- amorphous gallium-zinc oxide (1:2 Ga:Zn), Zn atom (neighbours O at 1.92, 1.95, 2.04 and 2.23 Å; nearest metal Zn at 2.87 Å; 5.14 Å from the defect) at an O vacancy holding one H (charge 0; as H on metal; the missing O was bonded to 1 Ga and 3 Zn; nearest metals Ga at 1.7 Å, Zn at 2.0 Å, Zn at 2.8 Å, Zn at 3.1 Å and Ga at 3.5 Å): r²SCAN (remark: not checked against measurements; a learned potential made the glass; the structure isn't a minimum in HSE06; it may ionize in a larger cell; the isotropic part lacks core polarization; this form is never the stable one in HSE06) contact hyperfine coupling to the Zn-67 nucleus 37.3 MHz, principal ⁶⁷Zn hyperfine coupling constant of smallest magnitude 35.2 MHz, ⁶⁷Zn hyperfine principal value (intermediate in magnitude) 35.8 MHz, ⁶⁷Zn hyperfine tensor eigenvalue of greatest magnitude 40.9 MHz
- amorphous phase of In-Ga-Zn-O with 5:1:6 cation stoichiometry, Zn atom (neighbours O at 1.98, 1.99 and 2.04 Å; H at 1.72 Å; nearest metal Zn at 2.95 Å; 1.72 Å from the defect) at an O vacancy holding one H (charge 0; as H on metal; the missing O was bonded to 1 In, 1 Ga and 2 Zn; nearest metals Ga at 1.6 Å, In at 2.0 Å, Zn at 2.6 Å, Zn at 2.7 Å and Zn at 2.7 Å): LAK on r2SCAN geometries (remark: not checked against measurements; a learned potential made the glass; it may ionize in a larger cell; the isotropic part lacks core polarization; this form is never the stable one in HSE06) contact hyperfine coupling to the Zn-67 nucleus 31.4 MHz, principal ⁶⁷Zn hyperfine coupling constant of smallest magnitude 28.9 MHz, ⁶⁷Zn hyperfine principal value (intermediate in magnitude) 29.2 MHz, ⁶⁷Zn hyperfine tensor eigenvalue of greatest magnitude 36.1 MHz
- amorphous In-Ga-Zn oxide (In:Ga:Zn = 1:1:2), Zn atom (neighbours O at 1.94, 1.96 and 1.98 Å; nearest metal Zn at 2.64 Å; 1.86 Å from the defect) with the most spin in its sphere at an O vacancy with one H 2.1 Å away (charge 0; as H on metal; the missing O was bonded to 1 In, 1 Ga and 2 Zn; the metals nearest to the vacant site are Zn at 1.6 Å, Zn at 1.9 Å, In at 2.2 Å, Ga at 3.0 Å and Ga at 3.5 Å): LAK on r2SCAN geometries (remark: not checked against measurements; a learned potential made the glass; it may ionize in a larger cell; the isotropic part lacks core polarization; this form is never the stable one in HSE06) contact hyperfine coupling to the Zn-67 nucleus 247 MHz, principal ⁶⁷Zn hyperfine coupling constant of smallest magnitude 235 MHz, ⁶⁷Zn hyperfine principal value (intermediate in magnitude) 236 MHz, ⁶⁷Zn hyperfine tensor eigenvalue of greatest magnitude 269 MHz
- amorphous gallium-zinc oxide (2:1 Ga:Zn), Zn atom (neighbours O at 1.93, 1.94, 2.21 and 2.34 Å; H at 1.75 Å; nearest metal Ga at 2.85 Å; 1.75 Å from the defect) at an O vacancy holding two H (charge +1; as H2; the missing O was bonded to 2 Ga and 2 Zn; nearest metals Ga at 2.2 Å, Ga at 2.3 Å, Zn at 2.3 Å, Zn at 2.4 Å and Zn at 3.4 Å): r²SCAN (remark: not checked against measurements; a learned potential made the glass; the isotropic part lacks core polarization; this form is never the stable one in HSE06) contact hyperfine coupling to the Zn-67 nucleus 186 MHz, principal ⁶⁷Zn hyperfine coupling constant of smallest magnitude 177 MHz, ⁶⁷Zn hyperfine principal value (intermediate in magnitude) 182 MHz, ⁶⁷Zn hyperfine tensor eigenvalue of greatest magnitude 200 MHz
- amorphous phase of In-Ga-Zn-O with 2:1:3 cation stoichiometry, Zn atom (neighbours O at 1.98, 1.98 and 2.00 Å; H at 1.62 Å; nearest metal Zn at 2.71 Å; 1.62 Å from the defect) at an O vacancy with one H 2.9 Å away (charge 0; as H on metal; the missing O was bonded to 3 In; the metals nearest to the vacant site are In at 2.1 Å, In at 2.5 Å, In at 2.6 Å, Ga at 2.7 Å and Ga at 3.1 Å): LAK on r2SCAN geometries (remark: not checked against measurements; a learned potential made the glass; the structure isn't a minimum in HSE06; it may ionize in a larger cell; the isotropic part lacks core polarization; this form is never the stable one in HSE06) contact hyperfine coupling to the Zn-67 nucleus 10.1 MHz, principal ⁶⁷Zn hyperfine coupling constant of smallest magnitude 9.1 MHz, ⁶⁷Zn hyperfine principal value (intermediate in magnitude) 9.3 MHz, ⁶⁷Zn hyperfine tensor eigenvalue of greatest magnitude 11.9 MHz
- amorphous Ga-Zn oxide (Ga:Zn = 1:5), Zn atom (neighbours O at 1.94, 1.96, 2.00 and 2.09 Å; nearest metal Ga at 2.86 Å; 4.67 Å from the defect) at an O vacancy with one H 2.4 Å away (charge 0; as H on metal; the missing O was bonded to 1 Ga and 3 Zn; the metals nearest to the vacant site are Ga at 1.7 Å, Zn at 2.1 Å, Zn at 2.1 Å, Zn at 2.5 Å and Ga at 3.2 Å): LAK on r2SCAN geometries (remark: not checked against measurements; a learned potential made the glass; the isotropic part lacks core polarization; this form is never the stable one in HSE06) contact hyperfine coupling to the Zn-67 nucleus 5.1 MHz, principal ⁶⁷Zn hyperfine coupling constant of smallest magnitude 4.6 MHz, ⁶⁷Zn hyperfine principal value (intermediate in magnitude) 4.8 MHz, ⁶⁷Zn hyperfine tensor eigenvalue of greatest magnitude 6.0 MHz
- amorphous In-Ga-Zn oxide (In:Ga:Zn = 2:3:1), Zn atom (neighbours O at 1.94, 1.96 and 2.02 Å; H at 1.69 Å; nearest metal Ga at 3.08 Å; 1.69 Å from the defect) at an O vacancy holding one H (charge 0; as H on metal; the missing O was bonded to 1 In, 1 Ga and 1 Zn; nearest metals Ga at 1.9 Å, Zn at 2.0 Å, In at 2.1 Å, In at 3.2 Å and In at 3.2 Å): r²SCAN (remark: not checked against measurements; a learned potential made the glass; it may ionize in a larger cell; the isotropic part lacks core polarization; this form is never the stable one in HSE06) contact hyperfine coupling to the Zn-67 nucleus 50.5 MHz, principal ⁶⁷Zn hyperfine coupling constant of smallest magnitude 48.2 MHz, ⁶⁷Zn hyperfine principal value (intermediate in magnitude) 48.8 MHz, ⁶⁷Zn hyperfine tensor eigenvalue of greatest magnitude 54.4 MHz
- amorphous phase of In-Ga-Zn-O with 1:3:6 cation stoichiometry, Zn atom (neighbours O at 1.89 and 1.90 Å; nearest metal Zn at 2.63 Å; 1.75 Å from the defect) with the most spin in its sphere at an O vacancy with one H 4.0 Å away (charge 0; as H on metal; the missing O was bonded to 1 Ga and 3 Zn; the metals nearest to the vacant site are Zn at 1.6 Å, Zn at 1.7 Å, Zn at 1.8 Å, Zn at 3.5 Å and Zn at 3.5 Å): LAK on r2SCAN geometries (remark: not checked against measurements; a learned potential made the glass; the isotropic part lacks core polarization; this form is never the stable one in HSE06) contact hyperfine coupling to the Zn-67 nucleus 456 MHz, principal ⁶⁷Zn hyperfine coupling constant of smallest magnitude 444 MHz, ⁶⁷Zn hyperfine principal value (intermediate in magnitude) 447 MHz, ⁶⁷Zn hyperfine tensor eigenvalue of greatest magnitude 477 MHz